Crystal & System & Theory & Remark & Result \\
\hline
the gas-phase ion-pair formation e⁻ + POBr3 → PBr3⁺ + O⁻ + e⁻ & - & PBE0-D3(BJ)//ωB97X-D3(BJ) & not checked against measurements & thermochemical threshold energy at 0 K 12.82 eV \\
amorphous HfO2 between TiN(001) electrodes with 5.2 more O per nm² & Hf atom (bonded to 7 O at 2.07 to 2.48 Å and 1 Cl at 2.76 Å; bonded to the added Cl; 3.4 Å into the amorphous HfO2 from the electrode's outer plane) at Cl on O's site (2.3 Å into the amorphous HfO2 from the electrode's outer plane) in a stack & LAK ΔSCF on r2SCAN geometries & atoms' shifts narrowly missed their lab check; one small model of the interface; the stack has a lower, rebuilt form; a final state screened by an electron from the metal, up to 1 eV under the poorly screened one; the oxide's binding energies are probably too high & difference of the Hf 4f binding energy from that of gaseous HfF4 (the solid's counted from the Fermi level, and the gas's from the vacuum level) -8.08 eV \\
splitting of Mo(CO)₂* into Mo(CO)* and CO* on the (321) face of molybdenum with preadsorbed nitrogen at 10.8 × 10¹⁴ cm⁻² & simulation cell of 1.11 nm² in the surface plane & harmonic transition-state theory on RPBE//rev-vdW-DF2 & the surface itself rearranges; the layer rearranges into a lower form than its reference; the layer has a lower arrangement that the search missed; the layer rearranges into a higher form than its reference, and a lower one may exist; the search may have missed a lower arrangement of the layer; only an estimate, as no saddle converged & log10 of the backward rate constant in s⁻¹ (300 °C, per site at unit coverages) 1.1 \\
gas-phase dissociative electron attachment e⁻ + SnMe3(Me-amd) → SnMe2(Me-amd)⁻ (rearranged) + CH3 & Me-amd: N,N'-dimethylacetamidinato & r2SCAN-D4//ωB97X-D3(BJ) & not checked against measurements & thermochemical threshold energy at 0 K 0.78 eV \\